Q: What does HSE06 give for a La–Zn defect pair ($\mathrm{La_{Al}}$–$\mathrm{Zn_{Al}}$) in sapphire (aluminium oxide) (charge 0, spin 1/2, about C1 symmetry, nucleus: O with 4 Al at 1.85 to 1.98 Å, 2.54 Å from the atom with the most spin)?
A: The net p-electron spin within the atom's projector augmented-wave sphere is 0.028 electrons.

Task: estimate the HSE06 result for a Ga–Li defect pair ($\mathrm{Ga_{Al}}$–$\mathrm{Li_{Al}}$) in aluminium nitride (charge 0, spin 1, about Cs symmetry, nucleus: Li with 4 N at 1.90 to 2.27 Å, part of the defect, 2.21 Å from the atom with the most spin).
Answer: net p-electron spin within the atom's projector augmented-wave sphere 0.007 electrons

Q: What does HSE06 give for an Ir-on-Hf substitution ($\mathrm{Ir_{Hf}}$) in monoclinic hafnium dioxide [P2$_1$/c] (charge 0, spin 1/2, about C1 symmetry, nucleus: O with 1 Ir at 2.09 Å and 3 Hf at 2.17 to 2.29 Å, 2.09 Å from the atom with the most spin)?
A: The net p-electron spin within the atom's projector augmented-wave sphere is 0.027 electrons.

Q: What does HSE06 give for an Al–Sc defect pair ($\mathrm{Al_{Zr}}$–$\mathrm{Sc_{Zr}}$) in monoclinic zirconium oxide [P2$_1$/c] (charge -1, spin 1/2, about C1 symmetry, nucleus: O with 3 Zr at 2.05 to 2.19 Å, 2.77 Å from the atom with the most spin) (remark: this charge is never the stable one)?
A: The net p-electron spin within the atom's projector augmented-wave sphere is 0.030 electrons.

Q: What does HSE06 give for a Hg-on-Ga substitution ($\mathrm{Hg_{Ga}}$) in β-gallia (charge +1, spin 1, on the Ga site with 6 O at a mean 2.00 Å, about Cs symmetry, nucleus: O with 3 Ga at 1.89 to 2.13 Å and 1 Hg at 2.14 Å, 2.14 Å from the atom with the most spin)?
A: The net p-electron spin within the atom's projector augmented-wave sphere is 0.241 electrons.